HSE06-D3(BJ)//r2SCAN+rVV10 run on SiO₂(101) (α-cristobalite, 4.9 single silanols/nm²), reaction O-H* + O-Ta(NMe2)4* → (O)2Ta(NMe2)3* + HNMe2 (later ligand exchange; following O-H* + Ta(NMe2)5 → O-Ta(NMe2)4* + HNMe2; the grafted Ta is bonded to one O of the surface), lateral cell size 1.63 nm² finished: calculated gap of the thin slab with its surface states (before the step) = 4.72 eV, highest occupied level of the slab (before the step, relative to vacuum) = -5.68 eV, lowest unoccupied level of the slab (before the step, relative to vacuum) = -0.96 eV, calculated gap of the thin slab with its surface states (after the step, with any gaseous product gone) = 4.19 eV, highest occupied level of the slab (after the step, with any gaseous product gone, relative to vacuum) = -5.70 eV, lowest unoccupied level of the slab (after the step, with any gaseous product gone, relative to vacuum) = -1.51 eV
HSE06-D3(BJ)//r2SCAN+rVV10 run on otherwise bare Si(001)-2×1, reaction CH3* → CH2* + H* (decomposition of an adsorbed fragment; the group's H moves to a surface Si atom that is bonded to its site, and its C atom bonds to a surface Si atom that is bonded to its site) at neighbouring atoms of two dimers in one row (Si-CH3 and Si-H), lateral cell size 2.36 nm² (remark: its k-points omit Γ, so the gap may be too wide) finished: calculated gap of the thin slab with its surface states (before the step) = 0.91 eV, highest occupied level of the slab (before the step, relative to vacuum) = -5.27 eV, lowest unoccupied level of the slab (before the step, relative to vacuum) = -4.36 eV, calculated gap of the thin slab with its surface states (at the transition state) = 0.77 eV